Calculated properties

PBEsol gives the (111) surface plane of diamond-cubic germanium [#227] (16.4 Å layer with hydrogen surface passivation) a slab thickness between the outermost non-H nuclei of 13.84 Å and a smallest separation between two non-hydrogen atoms of 2.450 Å.
PBEsol gives the (110) surface of diamond cubic Si [Fd-3m] (7.7 Å film, hydrogen-capped) a slab thickness between the outermost non-H nuclei of 5.734 Å and a smallest separation between two non-hydrogen atoms of 2.345 Å.
PBEsol gives the (111) surface plane of diamond (carbon) (10.3 Å layer with hydrogen surface passivation) a slab thickness between the outermost non-H nuclei of 8.683 Å and a smallest separation between two non-hydrogen atoms of 1.529 Å.
PBEsol gives the (11-20) surface plane of SnSi$_{2}$Ge$_{3}$ [#156] (4.1 Å layer with hydrogen surface passivation) a slab thickness between the outermost non-H nuclei of 2.185 Å and a smallest separation between two non-hydrogen atoms of 2.387 Å.
PBEsol gives the (110) surface of zinc-blende SiGe [F-43m] (3.9 Å film, hydrogen-capped) a slab thickness between the outermost non-H nuclei of 1.911 Å and a smallest separation between two non-hydrogen atoms of 2.376 Å.
PBEsol predicts that the (001) surface plane of α-tin [#227] (6.5 Å layer with hydrogen surface passivation) has a slab thickness between the outermost non-H nuclei of 4.788 Å and a smallest separation between two non-hydrogen atoms of 2.804 Å.
PBE predicts that the (10-10) surface plane of 2H-silicon carbide (10.7 Å layer with hydrogen surface passivation) has a slab thickness between the outermost non-H nuclei of 8.876 Å and a smallest separation between two non-hydrogen atoms of 1.881 Å.
PBEsol predicts that the (001) surface plane of Ge$_{2}$Si$_{3}$ [#12] (5.3 Å layer with hydrogen surface passivation) has a slab thickness between the outermost non-H nuclei of 4.443 Å and a smallest separation between two non-hydrogen atoms of 2.331 Å.
r2SCAN predicts that the (010) surface plane of SnSi$_{3}$ [#42] (19.3 Å layer with hydrogen surface passivation) has a slab thickness between the outermost non-H nuclei of 17.97 Å and a smallest separation between two non-hydrogen atoms of 2.360 Å.
PBE gives the (110) surface plane of zinc-blende SnGe (4.4 Å layer with hydrogen surface passivation) a slab thickness between the outermost non-H nuclei of 2.129 Å and a smallest separation between two non-hydrogen atoms of 2.640 Å.
PBE gives the (11-20) surface plane of SnSiGe$_{2}$ [#156] (8.3 Å layer with hydrogen surface passivation) a slab thickness between the outermost non-H nuclei of 6.488 Å and a smallest separation between two non-hydrogen atoms of 2.428 Å.